Within LDA, HfNb5 [Cmmm] is found to have a lowest Γ-point phonon frequency excluding acoustic modes (imaginary reported as negative) of 93.96 cm-1. BaSr2Y4O9 [R3] was studied in PBEsol, where its conduction-band effective mass equals 0.43 mₑ.